Simulation summary

Task: estimate the r²SCAN result for the complex formed by a tin monovacancy and tin-site antimony in rutile tin dioxide (remark: Sb_Sn–v_Sn(+1) can rearrange into a lower defect; the host may rearrange around Sb_Sn–v_Sn(+1); the host may rearrange around Sb_Sn–v_Sn(0); Sb_Sn–v_Sn can rearrange into a lower defect).
Answer: (+/0) charge transition level above the VBM 0.68 eV